[r²SCAN] Pb4La3BiO14 in C2: electrons per atom (filled shells, La 4f) = 0.2, band centre from the valence band top (filled shells, La 4f) = -1.33 eV, electrons per atom (filled shells, Bi 6s) = 1.8, band centre from the valence band top (filled shells, Bi 6s) = -7.98 eV, electrons per atom (filled shells, Bi 6p) = 1.3, band centre from the valence band top (filled shells, Bi 6p) = -3.17 eV
[r2SCAN+U] CuMg14FeO16 in P4/mmm: electrons per atom (filled shells, Cu 3d) = 9.5, band centre from the Fermi level (filled shells, Cu 3d) = -2.02 eV, electrons per atom (filled shells, Fe 3d) = 6.0, band centre from the Fermi level (filled shells, Fe 3d) = -5.15 eV, electrons per atom (filled shells, O 2p) = 5.5, band centre from the Fermi level (filled shells, O 2p) = -4.19 eV